## TiTaNbMo6 in Fmm2, (110) surface, 8.6 Å film
r²SCAN results
N(E) within ~0.2 eV of EF: 0.803 states/eV per atom

## Y3Pt2Au3 in P31m, neutral Au interstitial, 24-atom cell, from the pure elements
PET-OMat-S (machine-learned potential) results
energy of formation: -0.07 eV

## Ti4TaRu3Cu2 in Cm, neutral Ru-on-Ti antisite (site 3 of 4), 30-atom cell, from the pure elements
r2SCAN+SOC results
remark: doubtful: it includes the strain energy of another functional's geometry
energy of formation: 1.33 eV

## Y4Ag4SeS3Te4 in Cm
r²SCAN results
E_form: -1.34 eV per atom